Calculated properties

- chromium titanium tantalum carbide (CrTi2TaC4) [Cmmm], +2% [001] uniaxial strain: PBE longest distance from Cr to its first shell of neighbours 2.144 Å, mean transverse strain -0.403 %
- vanadium chromium selenide (VCrSe2) [C2/m], -2.4% [010] uniaxial strain: PBE longest distance from Cr to its first shell of neighbours 3.032 Å, mean transverse strain 0.760 %